Compound, Method, Shortest film–substrate distance [Å], Interfacial dipole shift [eV]
Cmcm TiSi2(010) on P42/nmc HfO2(001), r2SCAN+rVV10, 1.96, -0.18
TmMg(110)/TmNiSb(110) interface, r2SCAN+rVV10, 2.50, 0.07